First-principles data

| formula | space group | case | theory | surface energy [J/m^2] | measured |
|---|---|---|---|---|---|
| Mg2CdZnS4(11-20) surface | #166 | 3.7-Å-thick slab | GGA-PBEsol | 0.40 | - |
| cubic BAs | F-43m | (110) surface, 10.1 Å film | PET-OMat-S+D3(BJ) (machine-learned potential) | 1.90 | - |
| PtPb4(001) surface | #68 | 13.3-Å-thick slab | GGA-PBEsol | 0.63 | - |
| SrRu2As2(100) surface | #139 | 4.2-Å-thick slab | GGA-PBEsol | 1.52 | - |
| AgO | I41/a | (001) surface, 6.9 Å film | MACE-MPA-0 (machine-learned potential) | 0.68 | - |
| magnesium silicon nitride(11-20) surface | #160 | 7.7-Å-thick slab | SevenNet-0 (machine-learned potential) | 0.99 | - |
| FeB-type YNi | Pnma | (010) surface, 6.1 Å film | GGA-PBE | 1.55 | - |
| WMo2(100) surface | #69 | 6.3-Å-thick slab | PET-OMAD-S (machine-learned potential) | 3.77 | - |
| rock-salt HfC | Fm-3m | (001) surface, 11.5 Å film | PET-OMAD-S (machine-learned potential) | 1.91 | HfC (phase not stated): mean surface energy = 2.13 J/m² (1723 K, multiphase equilibrium) |
| copper(001) surface | #225 | 3.6-Å-thick slab | PET-OMAD-S (machine-learned potential) | 1.90 | Cu (Fm-3m): mean surface energy = 1.73 J/m² (at high temperature, in vacuum or inert gas, zero creep) |
| TiRuNiGa(110) surface | #99 | 4.3-Å-thick slab | GGA-PBEsol | 1.85 | - |
| gallium(010) surface | #64 | 11.5-Å-thick slab | MACE-MPA-0 (machine-learned potential) | 0.60 | Ga (Cmce): mean surface energy = 0.77 J/m² (293 K) |